First-principles data

[r2SCAN, of the electrons alone, at long wavelengths] KMg2F5 (space group #189): refractive index (RI) = 1.375, refractive index anisotropy (Δn) = 0.004
[r2SCAN, of the electrons alone, at long wavelengths] α-BaZr(PO4)2 (space group #12): refractive index (RI) = 1.700, refractive index anisotropy (Δn) = 0.029
[r2SCAN, of the electrons alone, at long wavelengths] Pb3TiO6 (space group #146): refractive index (RI) = 2.321, refractive index anisotropy (Δn) = 0.241
[r2SCAN, of the electrons alone, at long wavelengths] delta-AlO(OH) (space group #31): refractive index (RI) = 1.735, refractive index anisotropy (Δn) = 0.065; vs experiment: AlO(OH) (boehmite, Cmcm): refractive index = 1.65 (at 589 nm, single value); AlO(OH) (diaspore, Pnma): size of the birefringence = 0.048 (single crystal, at 589 nm)